Computed values

## Sn2TiS6, sheet
r2SCAN results
E_vac − E_VBM: 7.08 eV

## CdO, (101) film, ≈10 Å thick, Cd → Hg substitution at the outermost Cd sites
HLE17 results
E_vac − E_VBM: 7.28 eV

## tetragonal Zn2SiO4(100) slab (I-42m, #121), 11.8-Å-thick slab
r2SCAN results
E_vac − E_VBM: 8.02 eV

## orthorhombic La5PAs4(010) slab (Immm, #71), 12.2-Å-thick slab
r2SCAN results
E_vac − E_VBM: 3.81 eV

## InGa4AlSb6 (Cm), (010) surface, 19.6 Å film
HSE06 results
E_vac − E_VBM: 4.88 eV

## tetragonal AlInSc2N4(110) slab (P4/mmm, #123), 11.1-Å-thick slab
HSE12 results
E_vac − E_VBM: 4.59 eV

## monoclinic ZrBrCl (P2_1/m, #11), sheet, 2-layer slab
rVV10 results
E_vac − E_VBM: 4.59 eV

## trigonal Ti2HfSiC4(11-20) slab (P3m1, #156), 5.0-Å-thick slab
r2SCAN+rVV10 results
E_vac − E_VBM: 4.01 eV

## rhombohedral Al3Ga2As2Sb3(11-20) slab (R3m, #160), 4.2-Å-thick slab
HSE12s results
E_vac − E_VBM: 5.65 eV

## PdBaTe, (110) film, approximately 11 Å thick, indexed in the ordered unit cell, with Sr on the outermost Ba sites
HSE06 results
E_vac − E_VBM: 4.01 eV

## Be3N2, (10-10) film, approximately 7 Å thick
HSE06 results
E_vac − E_VBM: 5.74 eV

## orthorhombic BaO6Cl2(010) slab (Fdd2, #43), 13.3-Å-thick slab
PBEsol results
E_vac − E_VBM: 7.24 eV

## monoclinic CoLa4Cl5(100) slab (C2/m, #12), 16.0-Å-thick slab
r2SCAN results
E_vac − E_VBM: 2.59 eV

## trigonal PtSn2Se6 (P-31m, #162), sheet, 2-layer slab
optB88-vdW results
E_vac − E_VBM: 5.97 eV

## Hf2S3Te (C2/m), sheet, 4 layers
rev-vdW-DF2 results
E_vac − E_VBM: 5.14 eV

## monoclinic Ge3SSeTe(010) slab (Cm, #8), 5.9-Å-thick slab
LDA results
E_vac − E_VBM: 4.99 eV